DFT results

| Formula | Case | Theory | Remark | Initial-state In 1s binding-energy shift (relative to its element's mean in the defect-free film) [eV] | Initial-state In 1s binding-energy shift (relative to the same atom without the defect) [eV] |
|---|---|---|---|---|---|
| am-InGaZnO4 | In atom (bonded to 6 O; 3.52 Å from the defect) at interstitial H (charge -1; as H on metal; nearest metals Zn at 1.7 Å, Zn at 1.7 Å, Ga at 2.2 Å, In at 2.8 Å and In at 3.0 Å) | DFT-r2SCAN | not checked against measurements; a learned potential made the glass; usually not the lowest form at this charge; without the cell's charged background, about 0.2 eV higher per unit of positive charge; with the core hole its sign may differ | -0.34 | -0.23 |